Task: estimate the rev-vdW-DF2 on r²SCAN+rVV10 geometries result for an isolated N2 molecule on a perfect, unsupported InSe monolayer (remark: r2SCAN+rVV10 missed its lab check on the few such cases measured; bonds of the sheet break open; partly strain, at r2SCAN+rVV10's lattice constant).
Answer: energy relative to the free gas (at the transition state for passing through) 3.24 eV, barrier to pass through the sheet from its physisorption well 3.32 eV and barrier from its well within the opening to the highest point of its way through 0.99 eV

Q: What does RPBE-D3(0) on r²SCAN+rVV10 geometries give for a free-standing 1H-MoSe2 monolayer with one top-face Se monovacancy and a single He atom on the sheet (remark: r2SCAN+rVV10 missed its lab check on the few such cases measured; partly strain, at r2SCAN+rVV10's lattice constant)?
A: The energy relative to the free gas (at the transition state for passing through) is 4.71 eV and the barrier to pass through the sheet from its physisorption well on the upper side is 4.74 eV.

Task: estimate the HSE06-D3(BJ) on r²SCAN+rVV10 geometries result for one H2 molecule on free-standing pristine monolayer 1H-MoS2 (remark: r2SCAN+rVV10 missed its lab check on the few such cases measured; the gas bonds to the opening on its way, and may stay there; the molecule splits and forms again on the way; partly strain, at r2SCAN+rVV10's lattice constant).
Answer: energy relative to the free gas (at the transition state for passing through) 4.06 eV

Task: estimate the HSE06-D3(BJ) on r²SCAN+rVV10 geometries result for a single NO molecule on freestanding graphene with a pore formed by removing one six-carbon ring and substituting O for the 6 edge atoms (remark: r2SCAN+rVV10 missed its lab check on the few such cases measured; partly strain, at r2SCAN+rVV10's lattice constant).
Answer: energy relative to the free gas (at the transition state for passing through) 0.040 eV and barrier to pass through the sheet from its deepest physisorption well 0.128 eV